Computed values

Crystal  System  Theory  Remark  Areal density of contacts between nitrogen in the film and platinum in the electrode [per nm²]  Smallest interatomic separation between film-side N and electrode-side Pt [angstrom]  Mean interfacial bond length between film N and electrode Pt [angstrom]  Areal density of contacts between scandium in the film and platinum in the electrode [per nm²]  Smallest interatomic separation between film-side Sc and electrode-side Pt [angstrom]  Mean interfacial bond length between film Sc and electrode Pt [angstrom]
parallel-plate capacitor of wurtzite-type Al0.67Sc0.33N(0001) with both Pt(111) plates grounded  8 cation planes thick, ordered alloy with zigzag chains of the rarer cation, fcc Pt strained to fit the film, abrupt single-domain model, with Ti in place of the metal of the electrode's first plane at its top interface, polarized toward the top interface, at the interface that the polarization points away from  r2SCAN+rVV10  not checked against measurements; an electrode reconstructed  10.9  2.09  2.13  14.5  2.64  3.30